First-principles data

With r2SCAN, we obtain for SrZrN2 (P4/mmm) an energy of formation of -0.94 eV/atom.

Calculations on In<sub>2</sub>Se<sub>2</sub>S (R3m, No. 160) with optB86b-vdW yield an energy of formation of -0.51 eV/atom.

Calculations on Mg<sub>2</sub>CuAl<sub>3</sub> intermetallic (P6<sub>3</sub>/mmc, No. 194) with r2SCAN yield an energy of formation of -0.12 eV/atom.

Calculations on SrPdP (strontium palladium phosphide) (P-6m2, No. 187) with r2SCAN yield an energy of formation of -1.12 eV/atom.

With optB86b-vdW, we obtain for Bi<sub>2</sub>GeI<sub>2</sub> (R-3m, No. 166) an energy of formation of -0.15 eV/atom.

With r2SCAN, we obtain for K<sub>3</sub>AuSn<sub>4</sub> intermetallic (Pmmn, No. 59) an energy of formation of -0.39 eV/atom.

Calculations on cavoite (CaV<sub>3</sub>O<sub>7</sub>) with r2SCAN+U yield an energy of formation of -2.72 eV/atom.

With PBEsol, we obtain for Ti3Nb3HgIn (R3) an energy of formation of -0.09 eV/atom.

With r2SCAN, we obtain for Mg<sub>2</sub>Ag<sub>2</sub>In intermetallic (I4mm, No. 107) (treated as non-magnetic) an energy of formation of -0.16 eV/atom.

Calculations on BaPt<sub>2</sub>Cd<sub>2</sub> intermetallic (I4/mmm, No. 139) with PBEsol yield an energy of formation of -0.52 eV/atom.

Calculations on Ca<sub>2</sub>IrH<sub>4</sub> (calcium iridium hydride) (I4/mmm, No. 139) with PBEsol yield an energy of formation of -0.64 eV/atom.

Calculations on Ti2Cd (I4/mmm) with r2SCAN yield an energy of formation of -0.09 eV/atom.

Calculations on WP<sub>2</sub>H (R-3m, No. 166) with r2SCAN+rVV10 yield an energy of formation of -0.26 eV/atom.

Calculations on TlSnCl3 (Cc) with r2SCAN+rVV10 yield an energy of formation of -1.21 eV/atom.

With r2SCANh, we obtain for KRhO<sub>2</sub> (potassium rhodium oxide) (R-3m, No. 166) an energy of formation of -1.32 eV/atom.

With r2SCAN+rVV10, we obtain for Li<sub>4</sub>Zn<sub>5</sub>Si<sub>3</sub> (lithium zinc silicide) (P-6m2, No. 187) an energy of formation of -0.14 eV/atom.